Calculated properties

- monoclinic SeTe₅Zn₆(100) surface [C2], d_slab = 19.1 Å: DFT-PBEsol ionization potential 5.17 eV
- orthorhombic SSeSn₂ [Amm2], nanosheet, 1L nanosheet: DFT-PBEsol (remark: doubtful) electron affinity 3.44 eV